Si(OH)(OtBu)3 adsorbed on bare Cu(111), 0.67 intact molecules per nm² | r2SCAN+rVV10 | shortest bond from adsorbate O to surface Cu 2.11 Å | largest change in Si-O bond length on adsorption 0.027 Å | largest change in C-O bond length on adsorption 0.013 Å